Computed values

crystal; symmetry; case; functional; VBM depth below vacuum [eV]
potassium bismuth oxide KBiO2; No. 15; (010) surface; r2SCAN; 4.01
calcite-type InBO3(10-14) surface; No. 167; -; r2SCAN; 7.12
Tl2MgB4O10; P21/c; (10-2) surface; r2SCAN; 7.18
bismuth sulfide Bi2S; No. 10; (001) surface; r²SCAN+rVV10; 4.89
scandium indium selenide ScInSe3; No. 36; (010) surface; r²SCAN+rVV10; 6.51
cesium lanthanum telluride CsLaTe2; No. 166; (0001) surface; r2SCAN; 2.18
potassium cadmium telluride K2Cd3Te4; No. 164; (02-21) surface; r²SCAN+rVV10; 4.66
calcium aluminum oxide Ca2Al6O11; No. 136; (100) surface; r2SCAN; 4.25
Hg3Te2Se(130) surface; No. 44; -; r²SCAN+rVV10; 5.23
magnesium zinc titanium oxide MgZnTiO4; No. 91; (110) surface; r2SCAN; 6.22
cesium zinc fluoride Cs3ZnF5; No. 140; (101) surface; r2SCAN; 6.09
strontium lead sulfide SrPbS2; No. 166; (10-14) surface; r²SCAN+rVV10; 4.50
NiGa2S4; P-3m1; (0001) surface; r²SCAN+rVV10; 4.84
barium lead selenide BaPbSe2; No. 15; (001) surface; r2SCAN; 4.43
cadmium aluminum oxide Cd2Al2O5; No. 46; (010) surface; r2SCAN; 6.17
CrVO5; P21/m; (10-1) surface; r²SCAN+U+rVV10; 7.99